First-principles data

monoclinic hafnium oxide, vacancy on the oxygen sublattice neighboring hydrogen in an interstitial position, 3-fold Hf-coordinated O site, mean distance 2.08 Å, total magnetic moment 1 μB for q = +2 and 0 μB for q = +1, metastable configuration for q = +1 by r²SCAN + one-dimensional multiphonon theory with HSE06 coupling (remark: one charge is never the lowest (negative U); the pair isn't bound at some charges; other routes probably dominate; such values missed their lab check badly, and real capture can be far faster) => direct multiphonon capture cross-section at 300 K (electron capture at charge +2) 2.6e-15 cm²
CoSi$_{2}$ (cobalt disilicide) (space group Fm$\bar{3}$m), Cl randomly substituted for Co, concentration 9% on the cobalt sublattice, 2.9 per 100 sites overall by PBEsol (remark: many defects may have changed form on relaxing) => typical distance from Cl to the nearest Cl 4.76 Å, typical distance from Cl to the nearest Co 3.45 Å, typical distance from Cl to the nearest Si 2.34 Å, typical distance from Co to the nearest Co 3.74 Å, typical distance from Co to the nearest Si 2.23 Å, typical distance from Si to the nearest Si 2.55 Å
β-gallium oxide (space group C2/m), sulfur-on-oxygen substitution, charge +1, spin 1/2, on the O site with 3 Ga at a mean 1.91 Å, about C1 symmetry, nucleus: Ga with 5 O at 1.92 to 2.12 Å and 1 S at 2.32 Å, 2.32 Å from the atom with the most spin by r²SCAN on HSE06 geometries (remark: this charge is never the stable one) => net spin on the atom (in its Voronoi cell) -0.003 electrons
an O vacancy near the interface of amorphous Y2O3 on amorphous SiO2, 3.7 Å into the amorphous Y2O3 from interface 1, at a site bonded to 3 Y by HISS (remark: one site in one model; shallow levels aren't counted; a lower structure may be missing) => stable charge with the Fermi level at the VBM of amorphous Y2O3 2 e, stable charge with the Fermi level at the CBM of amorphous Y2O3 0.00 e
amorphous Ga-Zn mixed oxide with a molar Ga-to-Zn ratio of 1:5, Zn atom (bonded to 4 O; to 3 O without the defect; 2.67 Å from the defect) at interstitial H (charge -1; as a hydroxyl; nearest metals Zn at 2.4 Å, Ga at 2.4 Å, Zn at 2.5 Å, Zn at 2.7 Å and Zn at 2.7 Å) by r²SCAN (remark: such values missed their lab check; a learned potential made the glass; metals trap two of the electrons, and in HSE06 such forms are almost never as stable as charge +1; includes a lasting rearrangement of the glass) => quadrupole coupling C_Q of ⁶⁷Zn 19.2 MHz, field-gradient asymmetry η 0.77
alpha-quartz GeO2 (space group P3121), interstitial Al, in the lowest form on its migration path by r²SCAN (remark: not checked against measurements) => lowest principal value of the elastic dipole (positive if it expands the crystal) (charge +1, Fermi level at the valence band top) 5.1 eV, middle principal value of the elastic dipole (positive if it expands the crystal) (charge +1, Fermi level at the valence band top) 6.2 eV, highest principal value of the elastic dipole (positive if it expands the crystal) (charge +1, Fermi level at the valence band top) 9.1 eV
the reactant complex of the gas-phase protolysis MoCl3F2 + HF → MoCl2F3 + HCl, doublet by PBE0-D3(BJ)//ωB97X-D3(BJ) (remark: not checked against measurements) => enthalpy at 298 K relative to the separated reactants -31.3 kJ/mol
reaction of NH$_{2}$O⁻(aq) with the low-k SiOCH model cluster Si(OSiH$_{3}$)(OH)$_{2}$-CH$_{3}$ that cleaves the Si–C bond, with 3 extra explicit water molecules and 1 M etchant, via an associative route by LC-ωPBE-D3(BJ)/SMD//B3LYP-D4 (remark: this method missed its lab check) => Gibbs energy of the reactant complex relative to the separated reactants (25 °C) -20.0 kJ/mol, Gibbs energy of the first transition state relative to the separated reactants (Si-O forms, 25 °C) 28.9 kJ/mol, Gibbs energy of the intermediate relative to the separated reactants (adduct, 25 °C) 16.4 kJ/mol, Gibbs energy of the second transition state relative to the separated reactants (Si-C breaks and H transfer, 25 °C) 137.3 kJ/mol, Gibbs energy of the product complex relative to the separated reactants (25 °C) -92.1 kJ/mol
(2×1)-reconstructed Si(100) carrying one Cl on every dimer atom, etch step (*Si)2(*SiCl)SiCl + Cl(g) → (*Si)(*SiCl)SiCl2 + *Si• (Cl• breaking the Si-Si back bond; biaxially strained by -2%), 1.14 nm² surface cell by HSE06-D3(BJ)//r²SCAN+rVV10 (remark: not checked against measurements; its electronic state is in doubt; without the halogen atom's spin-orbit coupling) => reaction energy (from the separated reactants to the product) -1.22 eV
amorphous InGaZnO_x (In/Ga/Zn molar ratio 3/2/1), O atom (bonded to 2 Ga and 1 Zn; 3.75 Å from the defect) at an O vacancy holding one H (charge +1; as H on metal; the missing O was bonded to 1 In, 1 Ga and 2 Zn; nearest metals Ga at 1.9 Å, Zn at 2.3 Å, In at 2.5 Å, Zn at 2.6 Å and Ga at 3.2 Å) by LAK on r²SCAN geometries (remark: such values missed their lab check; a learned potential made the glass; includes a lasting rearrangement of the glass) => quadrupole coupling C_Q of ¹⁷O 5.04 MHz
aqueous dissociation ([Hf(C$_{2}$O$_{4}$)(H$_{2}$O)$_{6}$]^2+ = [Hf(C$_{2}$O$_{4}$)(OH)(H$_{2}$O)$_{4}$]^+ + H$_{2}$O + H^+), ligand, in any protonation state: oxalate by r²SCAN-D4/SMD//B3LYP-D4 with no outer waters and a literature proton hydration energy (remark: the same calculation in ωB97M-V/SMD missed its lab check; the method's mean absolute error on like measurements is 4.0 log units) => pKa at 25 °C -3.9
gaseous MoF2(NH2), name: amidodifluoromolybdenum by G0W0@ωB97X-D3(BJ)//ωB97X-D3(BJ) (remark: not checked against measurements) => binding energy of occupied level 1 (counted from the highest, with levels of like energy grouped) 8.9 eV, binding energy of occupied level 2 (counted from the highest, with levels of like energy grouped) 9.3 eV, binding energy of occupied level 3 (counted from the highest, with levels of like energy grouped) 9.5 eV, binding energy of occupied level 4 (counted from the highest, with levels of like energy grouped) 10.9 eV, binding energy of occupied level 5 (counted from the highest, with levels of like energy grouped) 13.9 eV, binding energy of occupied level 6 (counted from the highest, with levels of like energy grouped) 14.2 eV